Within DFT-r2SCAN, Sb_Si at the a-Ti₀.₆₂(Si,Ge)0.38/Si₀.₅Ge₀.₅ contact (sample 2, plane 2, site 3, neighbors: 1 Ti, 2 Ge, 2 Si) is found to have a volume added by the dopant of 6.12 Å³, an energy left once the dopant is taken out of -0.023 eV and a volume change left once the dopant is taken out, in size of 3.6 Å³.
Within PET-MAD (a learned potential), the Si diffusion step along Si⁰–Si³⁺–O in SiO₂/Si(001) interface model A (entry 5, d(Si–Si) = 2.33 Å, ∠Si–O–Si = 131°) is found to have a formation energy relative to the atom in crystalline Si of 3.60 eV and a migration barrier of 1.40 eV.
Within PET-MAD (a learned potential), N migration along Si¹⁺–B_O–Ge (Ge on the Si³⁺ site) at the Si(001)/SiO₂ interface under +8.5% strain (model B, across site 31, ∠Si–O–Si = 167°) is found to have an energy change in the hop of -0.107 eV and a migration barrier of 2.35 eV.
Within PET-MAD (a learned potential), the Ga jump across site 40 (∠Si–O–Si = 159°) along Si³⁺–O–Si⁴⁺ in model A of the Si(111)–SiO₂ interface is found to have an energy change in the hop of -0.00757 eV and a migration barrier of 0.435 eV.
Within DFT-r2SCAN, Se_Ge at the a-Ti₀.₃₃(Si,Ge)0.67/Si₀.₅Ge₀.₅ contact (plane 5, site 3, 1 Ge + 3 Si neighbours, sample 4) is found to have a volume added by the dopant of 6.44 Å³, an energy left once the dopant is taken out of 0.0016 eV and a volume change left once the dopant is taken out, in size of 0.18 Å³.
Within PET-MAD (a learned potential), an oxygen adlayer on Ti(0001) with the second metal layer replaced by Pt is found to have a O adsorption energy at 1/4 ML of -7.22 eV, a O adsorption energy from 1/4 to 1/2 ML of -7.03 eV, a O adsorption energy from 1/2 to 1 ML of -6.37 eV and a upright O vibration at 1/4 ML of 464 cm⁻¹.
C hopping along NH(for O)-Si⁴⁺-O at a Si(001)/SiO2 interface, model A (around 2: Si-O-Si 118° and 139°) was studied in PET-MAD (a learned potential), where its energy change in the hop equals 1.42 eV and its migration barrier equals 2.00 eV.
the insertion of BF into H3Si-SiH3 was studied in CCSD(T) at the basis limit, where its insertion barrier equals 117.33 kJ/mol, its reaction energy equals -134.40 kJ/mol and its singlet-triplet gap of the attacker equals 352.78 kJ/mol.